First-principles data

Calculations on Al1 Sn2 (I4/mmm) (-4.5% [110] uniaxial strain) with DFT-PBE yield an average volume per atom of 24.4 Å^3/atom.
Calculations on AuTaO4 (P2/c) with DFT-PBE yield an average volume per atom of 12.9 Å^3/atom.
Calculations on Ga3 In1 O6 (R3) (under biaxial strain of -2.4% in the (0001) plane) with DFT-PBEsol yield an ε⊥ (normal to the (0001) plane) of 2.047 %.
With CHGNet 0.3.0 (machine-learned potential), we obtain for BaVO2S (P4/mmm) a bulk modulus K of 89 GPa.
Calculations on Pb2Sn2S3Se (R3m) (+5.4% shear strain between [0001] and [1-100]) with hybrid DFT (HSE06) yield a calculated smallest direct gap of 0.722 eV.
Calculations on Pd1 Pt3 Si4 (Pm) (uniaxial [100] strain of +1.5%, laterally clamped) with DFT-PBEsol yield a mean nearest-neighbor separation of 2.432 Å, a shortest center-to-vertex distance in the Pt coordination polyhedron of 2.423 Å and a first-shell Pt bond distance (max.) of 2.920 Å.
With DFT (r2SCAN), we obtain for Ga1 In1 Te3 (C2/m) an average volume per atom of 31.9 Å^3/atom.
With DFT-PBEsol, we obtain for Mo1 N2 W1 (P-3m1) a lowest ω_opt(Γ) (< 0 if imaginary) of 141.7 1/cm.
Calculations on Mg1 Zn1 (P-6m2) (under biaxial strain of +0.75% in the (0001) plane) with PET-MAD-S 1.6 (machine-learned potential) (remark: without LO-TO splitting) yield a highest phonon wavenumber at q = 0 (without LO–TO splitting) of 258 1/cm.
With DFT (r2SCAN), we obtain for Mg1 O4 Zn3 (I-42m) (under biaxial strain of +3% in the (100) plane) a strain energy Es of 6.072 meV per atom and an average in-plane stress (tensile positive) of 2.631 GPa.
With DFT-PBE, we obtain for Ca1 O4 Sn1 Zn2 (C2/m) a Ca-site bond length averaged over the 6 nearest neighbours of 2.360 Å.
With DFT (LDA), we obtain for C4 Ge1 Si5 (P3m1) (under 16 GPa pressure) (remark: doubtful: the cell's symmetry or starting geometry may have kept it from a lower structure) a DOS within ~0.2 eV of EF of 0.161 states/eV per atom.